{"compound": "AlSc2N3", "space_group": "#164", "system": "uniaxial [11-20] strain of +1%", "method": "DFT (r2SCAN)", "total energy per atom referenced to zero strain [meV atom⁻¹]": 1.224, "tension-positive uniaxial stress [GPa]": 3.759}
{"compound": "W3Ge2Si4", "space_group": "#139", "system": "(001) in-plane biaxial strain of +1.5%", "method": "PET-OMAD-S (machine-learned potential)", "total energy per atom referenced to zero strain [meV atom⁻¹]": 8.489, "direction-averaged in-plane stress σip (positive for tension) [GPa]": 6.375}
{"compound": "Y2Ni2BiSb", "space_group": "R3m", "system": "+3% biaxial strain in the (0001) plane", "method": "DFT-PBEsol", "total energy per atom referenced to zero strain [meV atom⁻¹]": 19.32, "direction-averaged in-plane stress σip (positive for tension) [GPa]": 4.755}
{"compound": "BiAlO3", "space_group": "#148", "system": "(0001)-plane biaxial strain: +2.4%, cell clamped out of plane", "method": "MACE-MPA-0+D3(BJ) (machine-learned potential)", "total energy per atom referenced to zero strain [meV atom⁻¹]": 12.49, "direction-averaged in-plane stress σip (positive for tension) [GPa]": 5.604}
{"compound": "rhombohedral TiBaO3", "system": "-3.6% [1-100] uniaxial strain, lateral dimensions fixed", "method": "DFT-PBE", "remark": "doubtful", "total energy per atom referenced to zero strain [meV atom⁻¹]": 14.15}
{"compound": "ZnBe5Hg3Cd3S12", "space_group": "#157", "system": "(0001)-plane biaxial strain: -4.5%, cell clamped out of plane", "method": "MACE-MPA-0 (machine-learned potential)", "total energy per atom referenced to zero strain [meV atom⁻¹]": 35.23, "direction-averaged in-plane stress σip (positive for tension) [GPa]": -6.754}
{"compound": "ilmenite SnCdO3", "system": "(0001) in-plane biaxial strain of -1.5%", "method": "DFT-PBEsol", "total energy per atom referenced to zero strain [meV atom⁻¹]": 5.642, "direction-averaged in-plane stress σip (positive for tension) [GPa]": -4.471}
{"compound": "ZnGaInO4", "space_group": "#160", "system": "(0001) in-plane biaxial strain of +1.6%", "method": "r2SCAN+rVV10", "total energy per atom referenced to zero strain [meV atom⁻¹]": 5.165, "direction-averaged in-plane stress σip (positive for tension) [GPa]": 4.327}
{"compound": "HgCdSTe", "space_group": "#25", "system": "(001)-plane biaxial strain: +1%, cell clamped out of plane", "method": "DFT-PBE", "total energy per atom referenced to zero strain [meV atom⁻¹]": 1.490, "direction-averaged in-plane stress σip (positive for tension) [GPa]": 0.882}
{"compound": "Ni3Ag3Al2", "space_group": "Pmm2", "system": "+1% biaxial strain in the (001) plane", "method": "EAM (force field)", "total energy per atom referenced to zero strain [meV atom⁻¹]": 1.284, "direction-averaged in-plane stress σip (positive for tension) [GPa]": 1.347}
{"compound": "MoW2O9", "space_group": "#65", "system": "(001) in-plane biaxial strain of +3%", "method": "DFT-PBEsol", "total energy per atom referenced to zero strain [meV atom⁻¹]": 34.82, "direction-averaged in-plane stress σip (positive for tension) [GPa]": 12.34}
{"compound": "wurtzite AlP", "system": "(0001) in-plane biaxial strain of +1%", "method": "MACE-MPA-0 (machine-learned potential)", "total energy per atom referenced to zero strain [meV atom⁻¹]": 2.457, "direction-averaged in-plane stress σip (positive for tension) [GPa]": 1.869}
{"compound": "monoclinic Nb6C5", "space_group": "#12", "system": "(001)-plane biaxial strain: +2.4%, cell clamped out of plane", "method": "SevenNet-l3i5 (machine-learned potential)", "total energy per atom referenced to zero strain [meV atom⁻¹]": 21.68, "direction-averaged in-plane stress σip (positive for tension) [GPa]": 11.13}
{"compound": "Zr2Hf3O10", "space_group": "#166", "system": "(10-10)-plane biaxial strain: +4.5%, cell clamped out of plane", "method": "PET-OMat-S (machine-learned potential)", "total energy per atom referenced to zero strain [meV atom⁻¹]": 68.95, "direction-averaged in-plane stress σip (positive for tension) [GPa]": 20.02}
{"compound": "NbSSe", "system": "2D slab, in-plane uniaxial ε = +4.5%, ⊥ shortest lattice translation, other dimensions kept constant", "method": "CHGNet 0.3.0 (machine-learned potential)", "total energy per atom referenced to zero strain [meV atom⁻¹]": 9.831, "uniaxial membrane stress (negative in compression) [N/m]": 2.182}
{"compound": "Mg3B5C", "space_group": "Amm2", "system": "+2.4% biaxial strain in the (010) plane", "method": "PET-OMAD-S (machine-learned potential)", "total energy per atom referenced to zero strain [meV atom⁻¹]": 12.03, "direction-averaged in-plane stress σip (positive for tension) [GPa]": 8.420}
{"compound": "NiCo2Mo2", "space_group": "#139", "system": "(110) in-plane biaxial strain of +2.25%", "method": "CHGNet 0.3.0 (machine-learned potential)", "total energy per atom referenced to zero strain [meV atom⁻¹]": 4.443, "direction-averaged in-plane stress σip (positive for tension) [GPa]": 2.227}
{"compound": "PtRu4", "space_group": "#164", "system": "(0001) in-plane biaxial strain of -3%", "method": "PET-OMat-S (machine-learned potential)", "total energy per atom referenced to zero strain [meV atom⁻¹]": 51.93, "direction-averaged in-plane stress σip (positive for tension) [GPa]": -21.30}
{"compound": "HfPtS2Se2", "space_group": "Pm", "system": "+6.75% shear strain between [010] and [100]", "method": "r2SCAN+rVV10", "total energy per atom referenced to zero strain [meV atom⁻¹]": 3.231, "shear component of the stress tensor [GPa]": 0.679}
{"compound": "Si2CGe", "space_group": "#156", "system": "(10-10)-plane biaxial strain: +2%, cell clamped out of plane", "method": "PET-OMAD-S (machine-learned potential)", "total energy per atom referenced to zero strain [meV atom⁻¹]": 10.48, "direction-averaged in-plane stress σip (positive for tension) [GPa]": 5.369}
{"compound": "AlScLa2O6", "space_group": "#87", "system": "uniaxial [100] strain of -2%", "method": "MACE-MPA-0 (machine-learned potential)", "total energy per atom referenced to zero strain [meV atom⁻¹]": 3.541, "tension-positive uniaxial stress [GPa]": -4.688}
{"compound": "Pb2SeTe", "space_group": "P4mm", "system": "+1% uniaxial strain along [001], other dimensions held", "method": "DFT-PBEsol", "total energy per atom referenced to zero strain [meV atom⁻¹]": 0.688, "tension-positive uniaxial stress [GPa]": 0.740}
{"compound": "Zn2SSe", "space_group": "#115", "system": "(001) in-plane biaxial strain of +1.5%", "method": "LAK", "total energy per atom referenced to zero strain [meV atom⁻¹]": 1.915, "direction-averaged in-plane stress σip (positive for tension) [GPa]": 0.925}
{"compound": "Sb3As", "space_group": "#166", "system": "(0001) in-plane biaxial strain of +3%", "method": "DFT (LDA)", "total energy per atom referenced to zero strain [meV atom⁻¹]": 16.29, "direction-averaged in-plane stress σip (positive for tension) [GPa]": 2.958}